{"compound": "monoclinic AgInSTe", "space_group": "Cc, #9", "system": "(010) face, 8.6 Å thick film", "method": "GGA-PBEsol", "calculated band gap [eV]": 1.15}
{"compound": "tetragonal indium nitride", "space_group": "P42/mnm, #136", "method": "DFT-LDA", "calculated band gap [eV]": 0.00, "measured": "InN (wurtzite, P63mc): band gap 0.7 eV (298 K, approximate)"}